Relaxed structures from a DFT study of Ge on Si's site near the interface of SiO2 on Si(001) (model 3)

They can include metastable forms and reference structures, such as a clean host or a free molecule. Learned potentials proposed many of the starting structures, and made any amorphous part.

A periodic cell (GeH6O69Si132), relaxed in r2SCAN:
208
Lattice="10.8886 0 0 0 10.8886 0 0.5359 0.1607 30.0152" pbc="T T T"
O 2.783 8.19 0.179
O 8.33 2.755 0.282
Si 4.408 4.119 0.622
Si 1.626 7.102 0.619
Si 3.896 9.324 0.629
Si 1.303 1.319 0.734
Si 7.264 1.613 0.809
Si 7.462 7.405 0.766
Si 9.147 9.132 0.755
Si 9.456 3.815 0.85
Si 2.81 5.41 1.839
Si 5.576 8.234 1.927
Si 2.828 0.05 1.99
Si 8.334 5.554 1.979
Si 0.084 8.228 1.989
Si 5.675 2.805 2.073
Si 8.304 10.872 2.113
Si 0.049 2.638 2.193
Si 4.218 6.778 3.248
Si 4.23 1.406 3.339
Si 1.494 4.102 3.335
Si 6.991 4.194 3.408
Si 9.713 6.816 3.399
Si 1.455 9.585 3.363
Si 6.838 9.584 3.409
Si 9.634 1.288 3.535
Si 2.856 8.166 4.638
Si 2.86 2.756 4.705
Si 0.166 5.452 4.746
Si 5.557 5.496 4.723
Si 8.274 8.191 4.702
Si 5.535 0.059 4.771
Si 8.293 2.761 4.769
Si 0.147 10.866 4.831
Si 1.507 1.393 6.103
Si 6.917 1.411 6.117
Si 4.214 4.116 6.081
Si 9.684 4.095 6.108
Si 1.524 6.833 6.073
Si 6.926 6.844 6.09
Si 4.176 9.533 6.066
Si 9.628 9.515 6.121
Si 8.297 5.461 7.434
Si 5.558 8.205 7.445
Si 11.02 8.162 7.441
Si 2.841 10.899 7.447
Si 0.141 2.734 7.474
Si 5.563 2.767 7.461
Si 2.865 5.475 7.454
Si 8.286 10.918 7.461
Si 4.201 1.389 8.789
Si 9.653 1.377 8.837
Si 1.508 4.098 8.813
Si 6.945 4.111 8.817
Si 4.221 6.837 8.829
Si 9.668 6.801 8.799
Si 1.472 9.54 8.806
Si 6.911 9.567 8.815
Si 8.287 8.168 10.123
Si 5.546 0.059 10.161
Si 2.871 2.741 10.174
Si 8.289 2.748 10.196
Si 11.025 5.439 10.161
Si 5.596 5.47 10.179
Si 2.839 8.2 10.179
Si 11.016 10.891 10.183
Si 1.516 1.368 11.523
Si 6.878 1.412 11.549
Si 4.246 4.102 11.541
Si 1.499 6.786 11.519
Si 6.963 6.828 11.536
Si 9.623 9.508 11.497
Si 4.189 9.602 11.526
Si 9.677 4.101 11.551
Si 10.958 8.098 12.832
Si 5.578 8.234 12.816
Si 8.214 10.857 12.812
Si 11.057 2.72 12.867
Si 2.905 5.463 12.893
Si 8.322 5.465 12.924
Si 5.564 2.787 12.989
Si 2.849 10.937 12.952
Si 9.596 1.324 14.076
Si 1.43 9.445 14.129
Si 1.562 4.067 14.231
Si 4.279 6.903 14.205
Si 6.97 4.169 14.348
Si 9.665 6.802 14.334
Si 6.888 9.535 14.255
Si 4.203 1.422 14.382
Si 10.885 10.76 15.389
Si 8.378 2.687 15.542
Si 2.815 8.187 15.523
Si 11.102 5.4 15.597
Si 5.762 5.769 15.649
Si 8.265 8.206 15.64
Si 5.582 10.912 15.674
Si 3.049 2.985 15.758
O 1.073 0.891 16.093
Si 10.116 3.652 16.79
Si 7.264 1.155 16.927
Si 4.217 4.64 16.868
Si 1.792 6.574 16.893
Si 4.005 9.644 16.89
Si 9.405 9.766 16.91
Si 0.829 2.012 17.238
Si 6.913 7.138 17.245
O 2.343 2.613 17.252
O 3.014 5.62 17.43
O 8.348 10.915 17.441
H 3.099 10.575 17.62
O 5.006 4.011 18.145
O 6.735 1.988 18.229
H 9.727 4.024 18.163
O 1.076 7.221 18.204
O 9.988 9.002 18.242
Si 5.383 8.543 18.377
O 11.203 1.212 18.547
Si 6.303 3.403 18.881
O 7.553 4.446 18.88
O 9.558 6.434 18.928
Si 10.613 7.676 18.951
Si 7.982 6.013 19.102
O 6.005 9.814 19.239
O 4.765 7.518 19.512
Si 10.916 1.22 20.133
O 5.84 3.125 20.389
O 9.323 1.154 20.485
O 11.03 8.104 20.453
O 4.67 0.781 20.744
O 0.658 2.585 20.693
O 7.71 6.301 20.691
Si 5.657 10.393 20.719
O 0.696 10.754 20.739
O 3.25 2.944 21.003
Si 4.56 7.659 21.119
Si 4.715 2.329 21.226
O 1.592 4.947 21.419
Si 10.932 9.419 21.392
O 7.037 10.882 21.383
O 3.037 7.246 21.468
O 4.918 9.191 21.53
Si 8.599 0.239 21.622
Si 1.783 3.326 21.576
O 9.352 9.695 21.65
O 5.516 6.667 21.955
Si 7.004 6.079 22.137
Si 2.347 6.058 22.321
O 6.969 4.523 22.605
O 5.2 2.497 22.765
O 0.796 9.151 22.787
O 8.774 0.965 23.048
O 1.541 2.8 23.081
O 3.498 5.239 23.112
O 7.727 6.916 23.318
O 1.383 6.687 23.447
Si 6.199 3.478 23.586
H 1.994 3.217 23.822
Si 0.672 8.043 23.953
O 10.03 7.688 24.218
O 7.214 2.551 24.431
Si 8.101 1.2 24.49
O 5.347 4.342 24.66
Si 3.934 5.113 24.654
Si 8.59 7.167 24.658
O 7.196 10.787 24.884
O 2.75 4.209 25.31
O 4.066 6.566 25.337
O 1.322 8.61 25.302
O 9.312 1.431 25.536
O 8.723 5.778 25.497
O 7.948 8.321 25.597
O 5.43 8.845 25.684
H 2.798 10.605 25.81
Si 6.902 9.522 25.863
O 0.733 2.723 26.152
Si 4.54 7.686 26.409
Si 2.128 9.453 26.42
Si 2.007 3.602 26.611
Si 10.142 2.246 26.65
O 9.328 3.608 27.007
Si 8.941 5.186 26.99
O 3.242 8.425 27.034
O 3.069 2.659 27.378
O 5.192 4.256 27.399
O 7.038 10.08 27.386
O 5.403 6.908 27.549
O 5.395 1.554 27.565
O 1.596 4.841 27.554
O 1.1 9.988 27.552
O 10.135 6.04 27.71
O 7.562 5.368 27.805
O 10.355 1.212 27.885
Si 4.553 2.875 27.976
Si 5.988 5.499 28.097
Ge 6.15 0.244 28.436
Si 0.549 5.555 28.553
Si 11.04 10.797 28.58
O 9.941 9.771 29.2
O 4.95 10.179 29.249
O 1.339 6.756 29.295
H 7.726 7.31 29.348
O 7.283 0.978 29.501
O 4.492 3.087 29.583
O 10.923 4.459 29.616
O 5.748 5.386 29.704
H 2.394 2.446 29.799
O 0.992 0.384 29.872

A periodic cell (GeH6O69Si132), relaxed in r2SCAN:
208
Lattice="10.8886 0 0 0 10.8886 0 0.5359 0.1607 30.0152" pbc="T T T"
O 7.993 3.069 -0.002
O 2.683 8.28 0.15
Si 6.631 2.195 0.271
Si 1.551 7.184 0.602
Si 3.841 9.364 0.597
O 7.157 0.695 0.674
Si 1.231 1.305 0.656
Si 9.248 3.883 0.722
Si 4.314 4.548 0.747
Si 9.084 9.091 0.723
Si 7.399 7.387 0.831
Si 2.779 0.108 1.942
Si 5.481 8.251 1.944
Si 8.09 10.859 1.882
Si 10.79 2.676 2.017
Si 2.695 5.649 1.968
Si 8.268 5.564 2.03
Si 10.886 8.266 1.979
Si 5.478 3.044 2.09
Si 9.439 1.336 3.332
Si 4.142 1.485 3.295
Si 1.357 4.134 3.254
Si 1.382 9.649 3.318
Si 6.906 4.261 3.444
Si 4.139 6.9 3.354
Si 9.656 6.85 3.405
Si 6.758 9.624 3.37
Si 10.871 0.046 4.699
Si 5.462 0.127 4.722
Si 2.738 2.805 4.652
Si 8.212 2.788 4.725
Si 0.099 5.481 4.736
Si 8.201 8.237 4.676
Si 2.764 8.281 4.678
Si 5.472 5.554 4.758
Si 1.37 1.436 6.026
Si 6.848 1.448 6.09
Si 4.11 4.148 6.058
Si 9.601 4.126 6.079
Si 1.454 6.874 6.062
Si 6.853 6.906 6.09
Si 4.106 9.629 6.066
Si 9.554 9.569 6.076
Si 2.732 0.083 7.409
Si 8.214 0.067 7.437
Si 5.481 2.802 7.428
Si 10.948 2.774 7.448
Si 2.792 5.517 7.444
Si 8.224 5.501 7.411
Si 10.942 8.209 7.41
Si 5.484 8.269 7.434
Si 4.117 1.434 8.764
Si 9.585 1.409 8.816
Si 1.437 4.131 8.793
Si 6.87 4.145 8.789
Si 9.601 6.839 8.774
Si 4.159 6.876 8.811
Si 1.403 9.578 8.777
Si 6.849 9.608 8.806
Si 5.472 0.097 10.138
Si 10.96 5.475 10.14
Si 8.226 8.2 10.111
Si 2.806 2.783 10.162
Si 8.221 2.78 10.171
Si 5.534 5.504 10.162
Si 2.775 8.238 10.155
Si 10.951 10.921 10.165
Si 1.46 1.392 11.505
Si 6.82 1.439 11.531
Si 4.192 4.131 11.53
Si 9.617 4.127 11.528
Si 1.444 6.817 11.499
Si 6.911 6.851 11.522
Si 9.569 9.533 11.489
Si 4.134 9.626 11.509
Si 11 2.743 12.848
Si 10.911 8.121 12.826
Si 5.53 8.258 12.801
Si 8.161 10.883 12.803
Si 2.797 0.07 12.936
Si 2.854 5.496 12.876
Si 8.272 5.486 12.912
Si 5.517 2.808 12.978
Si 9.554 1.34 14.072
Si 1.391 9.463 14.124
Si 1.518 4.085 14.205
Si 4.242 6.92 14.193
Si 6.843 9.551 14.248
Si 6.933 4.181 14.34
Si 9.623 6.811 14.326
Si 4.166 1.427 14.368
Si 10.848 10.774 15.391
Si 8.339 2.697 15.545
Si 2.788 8.206 15.514
Si 11.061 5.4 15.589
Si 5.731 5.782 15.639
Si 8.227 8.219 15.632
Si 3.024 3.009 15.718
Si 5.537 10.915 15.681
O 1.042 0.89 16.106
Si 10.091 3.643 16.795
Si 7.223 1.159 16.929
Si 4.191 4.648 16.853
Si 1.766 6.58 16.86
Si 3.98 9.632 16.921
Si 9.37 9.771 16.911
Si 0.83 2.021 17.247
O 2.334 2.639 17.214
Si 6.889 7.136 17.237
O 2.985 5.627 17.407
O 8.315 10.925 17.437
H 3.07 10.561 17.648
O 4.964 4.005 18.135
O 6.685 1.977 18.235
H 9.707 4.015 18.168
O 1.058 7.244 18.163
O 9.956 9.006 18.242
Si 5.368 8.514 18.407
O 0.416 1.248 18.6
O 7.516 4.434 18.849
Si 6.258 3.399 18.88
O 9.551 6.42 18.868
Si 10.595 7.67 18.924
Si 7.979 5.992 19.072
O 6.017 9.772 19.266
O 4.782 7.477 19.552
Si 10.995 1.165 20.177
O 9.39 1.058 20.446
O 5.811 3.138 20.397
O 11.033 8.052 20.431
O 7.761 6.257 20.67
O 0.768 10.675 20.74
O 4.765 0.736 20.816
Si 5.724 10.33 20.767
O 0.709 2.492 20.852
O 3.299 2.827 21.204
Si 4.627 7.589 21.17
Si 4.799 2.277 21.313
Si 11.002 9.344 21.404
O 7.125 10.789 21.405
Si 8.683 0.181 21.624
O 1.674 4.85 21.578
O 3.128 7.132 21.563
O 4.984 9.125 21.576
Si 1.828 3.228 21.747
O 9.439 9.643 21.717
O 5.605 6.6 21.986
Si 7.106 6.031 22.14
Si 2.463 5.957 22.457
O 7.102 4.482 22.629
O 5.393 2.43 22.815
O 0.906 9.035 22.767
O 8.903 0.992 22.993
O 1.559 2.735 23.261
O 3.605 5.133 23.258
O 7.87 6.89 23.276
Si 6.379 3.426 23.637
O 1.526 6.621 23.582
H 2.055 3.126 23.988
Si 0.795 7.996 23.998
O 10.157 7.629 24.274
Si 8.32 1.176 24.48
O 7.42 2.524 24.483
Si 8.696 7.112 24.646
O 5.529 4.262 24.733
Si 4.1 5 24.786
O 7.427 10.744 24.833
O 1.45 8.642 25.307
O 9.601 1.401 25.454
O 2.969 4.07 25.501
O 8.776 5.698 25.457
O 4.235 6.456 25.461
O 5.548 8.8 25.55
O 8.045 8.258 25.581
Si 7.016 9.495 25.796
H 2.914 10.622 25.895
O 1.069 2.485 26.417
Si 4.718 7.683 26.399
Si 2.265 9.435 26.456
Si 10.362 2.152 26.666
Si 2.363 3.381 26.838
O 9.55 3.544 26.938
Si 9.137 5.126 26.93
O 3.405 8.403 27.022
O 7.027 10.11 27.278
O 3.614 2.519 27.498
O 5.429 4.383 27.544
O 10.454 5.949 27.452
O 5.688 7.035 27.562
O 1.214 9.917 27.601
O 1.857 4.566 27.82
O 10.357 1.084 27.898
O 7.832 5.4 27.875
Si 6.252 5.635 28.184
Si 4.843 3.123 28.395
Si 0.702 5.467 28.514
Si 11.066 10.674 28.582
O 6.152 2.269 28.957
Ge 6.854 9.755 29.01
O 9.963 9.614 29.143
O 1.417 6.712 29.256
O 5.071 10.106 29.251
H 7.792 7.219 29.41
H 2.319 2.302 29.6
O 10.784 4.563 29.57
O 4.093 3.706 29.709
O 5.906 5.58 29.795
O 0.916 0.268 29.935

A periodic cell (GeH6O69Si132), relaxed in HSE06:
208
Lattice="10.8886 0 0 0 10.8886 0 0.5359 0.1607 30.0152" pbc="T T T"
O 2.793 8.172 0.214
O 8.328 2.746 0.318
Si 4.415 4.118 0.636
Si 1.636 7.085 0.646
Si 3.903 9.305 0.662
Si 1.308 1.299 0.752
Si 7.265 1.601 0.833
Si 7.472 7.395 0.806
Si 9.158 9.125 0.782
Si 9.456 3.803 0.88
Si 2.823 5.402 1.866
Si 2.823 0.028 2.014
Si 8.337 5.54 2.011
Si 0.09 8.211 2.011
Si 5.582 8.219 1.959
Si 5.672 2.793 2.089
Si 8.307 10.861 2.135
Si 0.054 2.62 2.209
Si 1.5 4.087 3.349
Si 4.224 6.766 3.274
Si 4.228 1.393 3.353
Si 6.988 4.18 3.427
Si 9.717 6.804 3.42
Si 1.455 9.567 3.386
Si 6.842 9.573 3.429
Si 9.638 1.276 3.553
Si 2.861 2.742 4.719
Si 5.559 5.482 4.742
Si 2.858 8.152 4.656
Si 8.277 8.178 4.716
Si 5.535 0.049 4.783
Si 8.294 2.748 4.781
Si 0.172 5.437 4.758
Si 0.147 10.853 4.846
Si 1.508 1.381 6.113
Si 6.918 1.399 6.126
Si 4.214 4.102 6.092
Si 9.686 4.082 6.115
Si 1.527 6.818 6.085
Si 6.929 6.832 6.102
Si 4.178 9.522 6.076
Si 9.629 9.503 6.132
Si 8.3 5.448 7.438
Si 0.132 8.148 7.446
Si 0.141 2.721 7.479
Si 5.565 2.754 7.466
Si 2.866 5.461 7.462
Si 5.559 8.193 7.45
Si 2.842 10.886 7.453
Si 8.285 10.906 7.466
Si 4.202 1.377 8.79
Si 9.652 1.366 8.838
Si 1.507 4.086 8.815
Si 6.946 4.099 8.817
Si 4.221 6.825 8.831
Si 9.668 6.789 8.799
Si 1.472 9.527 8.805
Si 6.911 9.556 8.817
Si 8.287 8.156 10.119
Si 2.871 2.729 10.17
Si 8.287 2.735 10.194
Si 11.025 5.429 10.158
Si 5.596 5.458 10.174
Si 2.837 8.188 10.176
Si 5.546 10.936 10.159
Si 11.016 10.879 10.178
Si 1.515 1.355 11.512
Si 6.876 1.401 11.546
Si 4.245 4.09 11.531
Si 9.674 4.092 11.541
Si 1.498 6.775 11.515
Si 6.961 6.817 11.527
Si 9.623 9.497 11.488
Si 4.186 9.591 11.518
Si 11.055 2.71 12.848
Si 10.957 8.091 12.824
Si 5.574 8.222 12.802
Si 8.214 10.842 12.801
Si 2.906 5.452 12.881
Si 8.318 5.455 12.91
Si 2.847 10.926 12.94
Si 5.56 2.776 12.979
Si 9.599 1.315 14.055
Si 1.429 9.438 14.12
Si 1.558 4.055 14.209
Si 4.277 6.893 14.191
Si 6.881 9.522 14.238
Si 6.964 4.162 14.33
Si 9.657 6.793 14.315
Si 4.198 1.41 14.368
Si 10.876 10.75 15.373
Si 8.375 2.677 15.509
Si 2.815 8.176 15.507
Si 11.1 5.391 15.562
Si 5.757 5.759 15.634
Si 8.246 8.185 15.623
Si 3.035 2.972 15.738
Si 5.579 10.899 15.654
O 1.051 0.865 16.111
Si 10.108 3.649 16.751
Si 4.207 4.627 16.843
Si 7.261 1.149 16.897
Si 1.785 6.56 16.866
Si 4.008 9.629 16.875
Si 9.387 9.75 16.876
Si 0.814 2.012 17.227
O 2.328 2.606 17.225
Si 6.903 7.123 17.239
O 3.005 5.606 17.399
O 8.34 10.905 17.404
H 3.101 10.562 17.597
O 5.005 4.003 18.114
H 9.705 4.039 18.113
O 6.734 1.99 18.19
O 1.058 7.202 18.17
O 9.98 8.983 18.198
Si 5.378 8.533 18.373
O 11.187 1.255 18.558
Si 6.295 3.395 18.856
O 7.544 4.438 18.87
O 9.547 6.432 18.922
Si 10.604 7.67 18.921
Si 7.977 6 19.098
O 5.993 9.806 19.232
O 4.769 7.514 19.515
Si 10.907 1.236 20.142
O 5.824 3.108 20.358
O 11.033 8.119 20.412
O 9.319 1.167 20.502
O 4.665 0.77 20.736
O 0.649 2.59 20.72
O 7.711 6.277 20.687
Si 5.653 10.386 20.711
O 0.687 10.762 20.723
O 3.243 2.932 21.003
Si 4.571 7.655 21.121
Si 4.708 2.318 21.21
O 1.6 4.941 21.44
Si 10.925 9.422 21.361
O 7.034 10.876 21.365
O 3.054 7.232 21.471
O 4.918 9.189 21.526
Si 8.593 0.23 21.617
Si 1.785 3.322 21.59
O 9.347 9.689 21.614
O 5.538 6.682 21.962
Si 7.017 6.072 22.139
Si 2.354 6.059 22.332
O 6.955 4.52 22.608
O 5.202 2.489 22.743
O 0.78 9.149 22.758
O 8.764 0.922 23.057
O 1.558 2.795 23.094
O 3.497 5.244 23.132
O 7.763 6.891 23.316
O 1.386 6.704 23.442
Si 6.19 3.464 23.577
H 1.999 3.222 23.832
Si 0.677 8.062 23.941
O 10.043 7.702 24.24
O 7.209 2.534 24.41
Si 8.097 1.189 24.493
O 5.332 4.306 24.661
Si 3.934 5.1 24.669
Si 8.606 7.166 24.664
O 7.191 10.788 24.913
O 2.742 4.212 25.328
O 1.343 8.653 25.267
O 4.088 6.547 25.351
O 9.309 1.444 25.528
O 8.746 5.788 25.516
O 7.943 8.32 25.587
O 5.431 8.832 25.708
Si 6.9 9.515 25.88
H 2.818 10.62 25.857
O 0.738 2.711 26.172
Si 4.541 7.67 26.424
Si 2.132 9.454 26.424
Si 2.008 3.595 26.628
Si 10.141 2.239 26.653
O 9.335 3.605 27.012
Si 8.952 5.184 27.003
O 3.233 8.405 27.027
O 3.079 2.66 27.387
O 5.219 4.235 27.416
O 7.029 10.069 27.402
O 5.385 1.536 27.611
O 1.59 4.819 27.581
O 5.394 6.889 27.567
O 1.089 9.965 27.552
O 10.143 6.026 27.737
O 7.57 5.373 27.809
O 10.345 1.187 27.873
Si 4.558 2.869 27.996
Si 5.997 5.487 28.11
Ge 6.154 0.229 28.465
Si 0.552 5.539 28.582
Si 11.039 10.785 28.581
O 9.953 9.764 29.229
O 1.352 6.727 29.327
O 4.974 10.162 29.295
H 7.737 7.293 29.39
O 7.282 0.97 29.526
O 4.479 3.1 29.598
O 10.918 4.454 29.648
O 5.761 5.373 29.716
H 2.431 2.429 29.842
O 1.002 0.393 29.855

A periodic cell (GeH6O69Si132), relaxed in HSE06:
208
Lattice="10.8886 0 0 0 10.8886 0 0.5359 0.1607 30.0152" pbc="T T T"
O 8.309 2.657 0.253
Si 3.753 9.558 0.321
Si 1.654 7.173 0.549
Si 4.408 4.142 0.635
Si 1.267 1.348 0.722
Si 7.195 1.539 0.773
Si 9.448 3.709 0.817
Si 7.633 7.286 0.831
Si 9.196 9.109 0.764
O 5.113 8.93 0.901
Si 2.853 5.485 1.823
Si 2.818 0.111 1.941
Si 8.438 5.448 2.018
Si 0.137 8.231 1.988
Si 5.7 2.815 2.065
Si 5.852 8.076 2.099
Si 8.309 10.845 2.098
Si 0.051 2.627 2.203
Si 4.275 1.399 3.314
Si 1.53 4.119 3.299
Si 4.273 6.76 3.284
Si 1.519 9.579 3.338
Si 7.026 4.163 3.426
Si 9.794 6.783 3.402
Si 9.649 1.255 3.526
Si 6.962 9.561 3.51
Si 2.912 8.171 4.64
Si 2.893 2.75 4.673
Si 5.605 5.469 4.746
Si 8.377 8.148 4.749
Si 5.572 0.048 4.769
Si 8.325 2.729 4.776
Si 0.228 5.433 4.759
Si 0.193 10.852 4.81
Si 1.54 1.391 6.083
Si 6.947 1.394 6.125
Si 4.247 4.09 6.08
Si 9.72 4.077 6.101
Si 1.579 6.826 6.073
Si 6.975 6.824 6.103
Si 4.218 9.53 6.072
Si 9.709 9.498 6.138
Si 8.336 5.436 7.437
Si 5.598 8.193 7.443
Si 2.871 10.895 7.437
Si 0.173 2.719 7.466
Si 5.595 2.748 7.465
Si 2.907 5.46 7.45
Si 0.191 8.142 7.456
Si 8.326 10.896 7.452
Si 4.228 1.376 8.787
Si 9.683 1.363 8.828
Si 1.537 4.087 8.803
Si 6.976 4.094 8.816
Si 4.257 6.824 8.825
Si 9.703 6.786 8.794
Si 1.516 9.532 8.808
Si 6.947 9.553 8.811
Si 8.316 8.15 10.114
Si 2.896 2.729 10.164
Si 8.314 2.727 10.192
Si 11.053 5.424 10.155
Si 5.625 5.456 10.172
Si 2.873 8.185 10.177
Si 5.573 10.931 10.152
Si 11.043 10.877 10.173
Si 1.538 1.356 11.509
Si 6.896 1.398 11.545
Si 4.266 4.09 11.528
Si 9.697 4.089 11.538
Si 1.522 6.775 11.514
Si 6.985 6.817 11.526
Si 9.646 9.496 11.483
Si 4.215 9.59 11.52
Si 11.074 2.707 12.848
Si 10.974 8.09 12.822
Si 5.595 8.218 12.806
Si 8.231 10.835 12.799
Si 2.925 5.448 12.882
Si 8.337 5.452 12.909
Si 2.866 10.925 12.938
Si 5.573 2.774 12.978
Si 9.613 1.313 14.051
Si 1.442 9.441 14.118
Si 1.573 4.052 14.212
Si 4.291 6.891 14.193
Si 6.897 9.52 14.243
Si 6.976 4.163 14.328
Si 9.668 6.795 14.316
Si 4.207 1.412 14.373
Si 10.881 10.746 15.374
Si 8.383 2.674 15.502
Si 2.821 8.173 15.506
Si 11.11 5.392 15.559
Si 5.764 5.753 15.641
Si 8.248 8.176 15.634
Si 5.589 10.899 15.655
Si 3.033 2.963 15.757
O 1.044 0.863 16.124
Si 10.106 3.657 16.746
Si 7.27 1.152 16.898
Si 4.21 4.622 16.851
Si 1.788 6.559 16.872
Si 4.011 9.631 16.868
Si 9.39 9.746 16.878
Si 0.796 2.01 17.238
O 2.314 2.599 17.241
Si 6.898 7.12 17.257
O 3.01 5.608 17.402
O 8.344 10.904 17.404
H 3.101 10.569 17.579
O 5.014 4.009 18.123
H 9.687 4.058 18.099
O 6.75 2.002 18.188
O 1.051 7.192 18.175
O 9.984 8.982 18.199
Si 5.36 8.532 18.379
O 11.126 1.254 18.555
Si 6.3 3.396 18.87
O 7.544 4.445 18.909
O 9.539 6.438 18.95
Si 10.602 7.67 18.931
Si 7.968 6.01 19.134
O 5.963 9.809 19.238
O 4.734 7.517 19.515
Si 10.868 1.246 20.146
O 5.815 3.093 20.363
O 11.032 8.129 20.418
O 9.292 1.187 20.56
O 4.632 0.772 20.749
O 0.63 2.604 20.686
O 7.696 6.301 20.721
Si 5.62 10.386 20.718
O 0.66 10.775 20.72
O 3.223 2.948 20.986
Si 4.53 7.655 21.122
Si 4.682 2.324 21.21
O 1.558 4.95 21.406
Si 10.905 9.434 21.363
O 7.003 10.87 21.368
O 3.009 7.245 21.472
O 4.884 9.186 21.529
Si 1.759 3.333 21.566
O 9.323 9.689 21.608
Si 8.557 0.223 21.651
O 5.491 6.67 21.956
Si 6.981 6.092 22.166
Si 2.29 6.069 22.315
O 6.937 4.536 22.628
O 5.163 2.511 22.744
O 0.753 9.17 22.765
O 8.682 0.861 23.118
O 1.519 2.794 23.062
O 3.424 5.244 23.118
O 1.292 6.702 23.408
O 7.68 6.934 23.358
Si 6.154 3.479 23.585
H 1.961 3.196 23.814
Si 0.613 8.068 23.932
O 9.967 7.768 24.233
O 7.151 2.534 24.424
Si 8.017 1.174 24.549
O 5.287 4.338 24.65
Si 3.862 5.082 24.651
Si 8.542 7.22 24.697
O 7.111 10.804 25.04
O 2.7 4.148 25.296
O 1.299 8.619 25.268
O 3.943 6.523 25.353
O 8.73 5.827 25.517
O 9.245 1.45 25.559
O 5.372 8.755 25.612
O 7.893 8.35 25.662
H 2.767 10.623 25.763
Si 6.783 9.503 25.963
O 0.674 2.711 26.159
Si 4.467 7.649 26.383
Si 2.094 9.474 26.378
Si 1.937 3.605 26.61
Si 10.083 2.255 26.664
O 9.295 3.633 27.014
Si 8.902 5.209 27
O 3.21 8.458 27.014
O 2.971 2.705 27.447
O 5.169 4.19 27.422
O 1.504 4.881 27.49
O 5.302 6.859 27.534
O 1.077 10.021 27.512
O 6.706 9.968 27.511
O 5.205 1.467 27.686
O 7.501 5.386 27.768
O 10.063 6.054 27.78
O 10.304 1.212 27.892
Si 4.471 2.849 28.03
Si 5.932 5.468 28.08
Si 11.39 5.544 28.56
Si 11.023 10.807 28.563
Ge 5.758 10.96 28.645
O 9.969 9.755 29.21
O 1.322 6.719 29.31
H 7.711 7.231 29.458
O 7.043 0.888 29.571
O 4.412 3.127 29.632
O 10.908 4.409 29.599
O 5.737 5.383 29.692
O 1.001 0.4 29.837
H 2.351 2.487 29.802
O 3.236 8.505 30
